zinc-blende Si0.5Ge0.5 (F-43m), (110) surface plane, 21.8 Å slab, dangling bonds saturated with H by LDA -> ionization potential (IP) 4.54 eV
Na3AsS4 (P-421c), (001) surface, 7.2 Å film by PBEsol -> ionization potential (IP) 6.22 eV